Simulation summary

PBE0-D3(BJ)//ωB97X-D3(BJ) run on gas-phase dissociative electron attachment e⁻ + Al(tBu) → Al + tBu⁻ (remark: not checked against measurements) finished: thermochemical onset at 0 K = 2.54 eV
B2GP-PLYP-D3(BJ)//ωB97X-D3(BJ) run on the gas-phase dissociative ionization e⁻ + CHF2Br → CHF2 + Br⁺ + 2 e⁻ (remark: this method's mean absolute error is over its lab check's limit) finished: thermochemical onset at 0 K = 14.51 eV
CCSD(T)//ωB97X-D3(BJ) run on gas-phase dissociative electron attachment e⁻ + BCl2(NEtMe) → BCl2 + NEtMe⁻ (remark: not checked against measurements) finished: thermochemical onset at 0 K = 4.76 eV
ωB97M-V//ωB97X-D3(BJ) run on gas-phase ion-pair formation e⁻ + GaMe(Me-amd) → Ga(Me-amd)⁺ + CH3⁻ + e⁻, Me-amd: N,N'-dimethylacetamidinato (remark: not checked against measurements) finished: thermochemical onset at 0 K = 8.51 eV
r²SCAN-D4//ωB97X-D3(BJ) run on F⁻ production by DEA to gas-phase ZrF(OH) with Zr(OH) as the neutral fragment (remark: not checked against measurements; a ground state's spin is unsure) finished: thermochemical onset at 0 K = 3.58 eV
r²SCAN-D4//ωB97X-D3(BJ) run on electron-induced loss of a singly charged hydrogen cation from gas-phase SnHF leaving neutral SnF and 2 free electrons (remark: not checked against measurements) finished: thermochemical onset at 0 K = 16.10 eV
B2GP-PLYP-D3(BJ)//ωB97X-D3(BJ) run on the gas-phase dissociative ionization e⁻ + CH3Br → CH3 + Br⁺ + 2 e⁻ (remark: this method's mean absolute error is over its lab check's limit) finished: thermochemical onset at 0 K = 14.52 eV
ωB97M-V//ωB97X-D3(BJ) run on the gas-phase dissociative electron attachment e⁻ + FeCp(SiH3)(CO)2 → Fe(SiH3)(CO)2⁻ + Cp (remark: not checked against measurements; the double hybrid and the other functionals disagree; spin-contaminated) finished: thermochemical onset at 0 K = 2.29 eV